Computed values

compound	space group	method	orbital-resolved DOS at EF for La 5d (eV⁻¹ per La atom)	orbital-resolved DOS at EF for La 4f (eV⁻¹ per La atom)	orbital-resolved DOS at EF for Os 5d (eV⁻¹ per Os atom)	orbital-resolved DOS at EF for Sb 5s (eV⁻¹ per Sb atom)	orbital-resolved DOS at EF for Sb 5p (eV⁻¹ per Sb atom)
LaOs4Sb12	Im-3	r2SCAN meta-GGA	0.15	0.19	0.85	0.012	0.46